Computed values

| Formula | Space group | System | Theory | Remark | Result |
|---|---|---|---|---|---|
| InAu2Y2 | Cmmm, no. 65 | - | LDA | - | DOS within ~0.2 eV of EF 0.625 states/eV per atom |
| Zr3Co | Cmcm | +2.25% shear strain between [010] and [001] | r2SCAN+SOC | - | DOS within ~0.2 eV of EF 1.167 states/eV per atom |
| Sn3NiBa | I4mm, no. 107 | - | r2SCAN | - | DOS within ~0.2 eV of EF 0.364 states/eV per atom |
| Ni2B (dinickel boride) | I4/mcm, no. 140 | - | TPSS | - | DOS within ~0.2 eV of EF 0.604 states/eV per atom |
| WNb2CN2 | Amm2, no. 38 | sheared by +1.5% between the [010] and [001] axes | r2SCAN | - | DOS within ~0.2 eV of EF 0.153 states/eV per atom; energy difference ΔE with respect to the unstrained lattice 1.504 meV/atom; shearing stress 3.005 GPa |
| CoPtSi | F-43m | on the lattice of IrPtSi | revTPSS | - | DOS within ~0.2 eV of EF 0.558 states/eV per atom; average Fermi velocity 5.380 10⁵ m/s; maximum local spin moment 0.000 Bohr magnetons |
| Ir2Ti2Eu | I4/mmm, no. 139 | - | HSE06 | - | DOS within ~0.2 eV of EF 0.604 states/eV per atom; electron spin polarization in an energy window around EF 42.29 %; maximum local spin moment 6.956 Bohr magnetons |
| Cr2GaC (chromium gallium carbide) | R3m, no. 160 | - | LAK | - | DOS within ~0.2 eV of EF 0.562 states/eV per atom; average Fermi velocity 3.093 10⁵ m/s |
| Nb2GeSn | R-3m | on the lattice of Pb2GeSn | r2SCAN | - | DOS within ~0.2 eV of EF 1.205 states/eV per atom |
| PdIrNb2 | P4/mmm, no. 123 | - | WC | - | DOS within ~0.2 eV of EF 0.781 states/eV per atom; average Fermi velocity 4.990 10⁵ m/s |
| Pt3PdS4 | C2/m, no. 12 | - | SOGGA | - | DOS within ~0.2 eV of EF 0.462 states/eV per atom |
| LiTcF6 | Fm-3m | - | rSCAN | - | DOS within ~0.2 eV of EF 1.669 states/eV per atom |
| RhLa2 | R-3m, no. 166 | - | HSEsol | - | DOS within ~0.2 eV of EF 0.893 states/eV per atom; average Fermi velocity 3.791 10⁵ m/s |
| CoSi2 (cobalt disilicide) | I4/mcm, no. 140 | P = 1.5 GPa | HSE06 | - | DOS within ~0.2 eV of EF 0.237 states/eV per atom |
| ZrYPSe | R3m, no. 160 | - | r2SCAN | - | DOS within ~0.2 eV of EF 0.287 states/eV per atom; average Fermi velocity 3.249 10⁵ m/s; polarization-averaged intraband plasma energy 2.122 eV; ab-plane unscreened plasma frequency 2.427 eV; c-axis Drude plasma frequency 1.314 eV; orientation-averaged ρλ product 44.39 10⁻¹⁶ Ω m² |
| Tl4BiSb3 | I4/mmm | on the lattice of In4BiSb3 | vdW-DF-cx | - | DOS within ~0.2 eV of EF 0.500 states/eV per atom |
| LaCoBN | P4/nmm | - | r2SCAN | doubtful: the average over energy may be far from the value at the Fermi level itself, and can even change the other way | DOS within ~0.2 eV of EF 0.220 states/eV per atom |
| YPtAs | P63mc | - | mBEEF | - | DOS within ~0.2 eV of EF 0.342 states/eV per atom |
| PtV5 | Cmmm, no. 65 | - | r2SCAN+SOC | - | DOS within ~0.2 eV of EF 0.799 states/eV per atom |
| PtCoW | Imm2, no. 44 | uniaxial strain ∥ [010]: -1% | HSE06 | - | DOS within ~0.2 eV of EF 0.458 states/eV per atom; average Fermi velocity 6.446 10⁵ m/s; energy difference ΔE with respect to the unstrained lattice 1.016 meV/atom; axial stress under uniaxial loading (tensile positive) -2.201 GPa |
| VMoS2Se2 | P3m1, no. 156 | - | rVV10 | - | DOS within ~0.2 eV of EF 0.272 states/eV per atom; electron spin polarization in an energy window around EF -56.41 %; polycrystalline shear modulus in the Voigt-Reuss-Hill approximation 28.65 GPa; modulus of elasticity (Hill average) 72.31 GPa; elastic stiffness c11 165.2 GPa; elastic stiffness c12 47.68 GPa |
| Ag2GaAl2 | P-3m1 | on the lattice of Pd2GaAl2 | PBEsol | - | DOS within ~0.2 eV of EF 0.295 states/eV per atom; polarization-averaged intraband plasma energy 6.663 eV; ab-plane unscreened plasma frequency 7.083 eV; c-axis Drude plasma frequency 5.732 eV; orientation-averaged ρλ product 11.48 10⁻¹⁶ Ω m²; in-plane ρ0 × λ (⊥ c) 10.43 10⁻¹⁶ Ω m² |
| 1T-zirconium ditelluride | P-3m1, no. 164 | uniaxial strain ∥ [11-20]: +1% | r2SCAN+D3(BJ) | - | DOS within ~0.2 eV of EF 0.207 states/eV per atom; average Fermi velocity 3.805 10⁵ m/s; energy difference ΔE with respect to the unstrained lattice 0.643 meV/atom; axial stress under uniaxial loading (tensile positive) 0.688 GPa |
| RhZrHf2 | P4/mmm, no. 123 | - | LDA | - | DOS within ~0.2 eV of EF 0.855 states/eV per atom |